Calculated properties

r²SCAN + SOC predicts that Pt₃Zr₅ [P6₃/mcm, no. 193] (crystal structure from r2SCAN) has a ballistic conductance per area (across the (0001) plane) of 0.333 ×10¹⁵ S/m², a ballistic conductance per area (across the (10-10) plane) of 0.234 ×10¹⁵ S/m², a ballistic conductance per area (across the (11-20) plane) of 0.233 ×10¹⁵ S/m² and a ballistic conductance per area (across the (10-11) plane) of 0.322 ×10¹⁵ S/m².
DFT-r2SCAN gives GeNiTi [Pnma, no. 62] (structure optimized with r2SCAN, axes chosen so that c > a > b) a ballistic conductance per area (across the (111) plane) of 0.0706 ×10¹⁵ S/m².
r²SCAN + SOC predicts that GaHfPt [P6̄2c, no. 190] (crystal structure from r2SCAN) has a ballistic conductance per area (across the (0001) plane) of 0.233 ×10¹⁵ S/m², a ballistic conductance per area (across the (10-10) plane) of 0.0930 ×10¹⁵ S/m², a ballistic conductance per area (across the (11-20) plane) of 0.0955 ×10¹⁵ S/m² and a ballistic conductance per area (across the (10-11) plane) of 0.171 ×10¹⁵ S/m².
DFT-PBEsol gives Ir₃Mo [P6₃/mmc, no. 194] (crystal structure from r2SCAN) a ballistic conductance per area (across the (0001) plane) of 0.774 ×10¹⁵ S/m², a ballistic conductance per area (across the (10-10) plane) of 0.763 ×10¹⁵ S/m², a ballistic conductance per area (across the (11-20) plane) of 0.759 ×10¹⁵ S/m² and a ballistic conductance per area (across the (10-11) plane) of 0.858 ×10¹⁵ S/m².